{"formula": "Ti-doped 2H-WSe2 (P63/mmc, 12.5% of W sites substituted, 2.0×10²¹ cm⁻³)", "case": "layered crystal in bulk form, neutral dopant superlattice, r2SCAN+rVV10 cell parameters of the undoped host, SOC excluded", "xc": "TASK on r2SCAN+rVV10 geometries", "remark": "not checked against measurements; its carriers are neither clearly free nor bound; the valence band edge is ill-defined", "calculated mean energy of the impurity band in the gap (above the valence band edge) [eV]": 0.05, "calculated bottom of the impurity band in the gap (above the valence band edge) [eV]": -0.11, "calculated top of the impurity band in the gap (above the valence band edge) [eV]": 0.41, "filling of the impurity band in the gap [%]": 1, "share on Ti of the impurity band in the gap [%]": 20, "share on Ti's neighbors of the impurity band in the gap [%]": 16}
{"formula": "hafnium-doped 2H-MoSe2 (P63/mmc) at a doping level of 6.7×10²⁰ atoms/cm³ (4.17% Mo-site substitution)", "case": "layered crystal in bulk form, neutral dopant superlattice, r2SCAN+rVV10 cell parameters of the undoped host, SOC excluded", "xc": "HSE06 on r2SCAN+rVV10 geometries", "remark": "not checked against measurements; its carriers are neither clearly free nor bound; the valence band edge is ill-defined", "calculated mean energy of the impurity band in the gap (above the valence band edge) [eV]": 0.10, "calculated bottom of the impurity band in the gap (above the valence band edge) [eV]": 0.05, "calculated top of the impurity band in the gap (above the valence band edge) [eV]": 0.21, "filling of the impurity band in the gap [%]": 6, "share on Hf of the impurity band in the gap [%]": 9, "share on Hf's neighbors of the impurity band in the gap [%]": 10}
{"formula": "heavily doped InGaZnO4 (R3m) in which 1.4×10²¹ boron atoms per cm³ replace 11.1% of the gallium atoms", "case": "non-SOC calculation, crystal with distinct Ga and Zn layers, ordered array of charge-neutral dopants, local symmetry C_s, undoped lattice constants from r2SCAN", "xc": "HSE06 on r2SCAN geometries", "remark": "not checked against measurements; another form is close in energy, and other methods may prefer it; the valence band edge is ill-defined", "calculated mean energy of the impurity band in the gap (above the valence band edge) [eV]": 0.20, "calculated bottom of the impurity band in the gap (above the valence band edge) [eV]": 0.05, "calculated top of the impurity band in the gap (above the valence band edge) [eV]": 0.33, "filling of the impurity band in the gap [%]": 100, "share on B of the impurity band in the gap [%]": 0.0, "share on B's neighbors of the impurity band in the gap [%]": 40}